1. substitutional F at the O site in low-density amorphous InGaZnO<sub>4</sub> (ρ = 5.53 g/cm³), at an O site originally bonded to Ga at 1.83 Å, Zn at 1.98 Å, In at 2.16 Å, Zn at 2.49 Å: hybrid DFT (HSE06) (remark: a learned potential made the glass; not checked against measurements; one site in one model) V_O filling energy per ½F<sub>2</sub> (charge 0 vacant, +1 occupied, ε<sub>F</sub> at the CBM, negative if energy is released) -4.36 eV, V_O filling energy per ½F<sub>2</sub> (charge +2 vacant, +1 occupied, ε<sub>F</sub> at the CBM, negative if energy is released) -5.33 eV